{"formula": "ordered Ta3Te0.5S1.5", "sg": "Amm2, #38", "xc": "r2SCAN+D3(BJ)", "remark": "doubtful", "ΔH_mix relative to Ta3Te2 (I4/mmm) and Ta3S2 (I4/mmm) [meV per atom]": 0.795}